Calculated properties

clean (0001) surface of cobalt, surface Co atom (bonded to 9 Co, and to Ge of the adsorbate; level with the adsorbate-free surface's top heavy atom; one of 2 alike) beside reacted GeCl4 (split into Ge (on Co) and 4 × Cl (on Co)), 1.19 nm⁻² coverage by r2SCAN on r2SCAN+rVV10 geometries (remark: other products may be lower) => Bader charge of Co (ground state) -0.08 e, Bader charge of Co (with the core hole, counting its charge) -0.17 e, local spin moment of Co (ground state) 1.67 μB, local spin moment of Co (with the core hole) 0.36 μB
clean Si-Co-Si trilayer-terminated CoSi2(111), surface Co atom (bonded to 7 Si, and to N of the adsorbate; 0.4 Å below the adsorbate-free surface's top heavy atom) beside intact adsorbed benzotriazole, 0.91 nm⁻² coverage by r2SCAN on r2SCAN+rVV10 geometries => Bader charge of Co (ground state) -0.60 e, Bader charge of Co (with the core hole, counting its charge) -0.41 e
moly disilicide in I4/mmm, #139, Co diffusing by the vacancy mechanism, occupying the Mo lattice site, associated with a missing Mo atom by r²SCAN => Bader charge of Co (at the transition state) -0.31 e, magnetic moment of Co (at the transition state) 0 μB, relaxation volume (at the transition state) 1.6 Å³, shortest Co-Si distance (at the transition state) 2.42 Å, shortest Co-Mo distance (at the transition state) 2.98 Å
zirconium disilicide in Cmcm, #63, Co diffusing by the vacancy mechanism, on Si's site, paired with a Si vacancy, axes c < a < b by r²SCAN => Bader charge of Co (at the transition state) -0.25 e, magnetic moment of Co (at the transition state) 1.72 μB, relaxation volume (at the transition state) -2.3 Å³, shortest Co-Si distance (at the transition state) 2.32 Å, shortest Co-Zr distance (at the transition state) 2.65 Å
tantalum(III) nitride in P-62m, #189, Co_i center by r²SCAN => Bader charge of Co -0.49 e, magnetic moment of Co 0 μB, relaxation volume 12.7 Å³, shortest Co-N distance 1.91 Å, shortest Co-Ta distance 2.12 Å
an extra Co atom in amorphous GeSe, charge +2, mean over cells' lowest sites by r²SCAN (remark: a learned potential made the glass) => Bader charge of Co 0.31 e, net spin moment 1 μB
Co interstitial in a-SrTiO3, charge q = 0, average of all cells by r²SCAN (remark: a learned potential made the glass; charge or spin leaves the guest in some cells) => Bader charge of Co (at the transition state of migration) 0.71 e, net spin moment (at the transition state of migration) 1 μB, distance from Co to its nearest atom (at the transition state of migration) 1.87 Å, strain energy of the glass (at the transition state of migration) 2.13 eV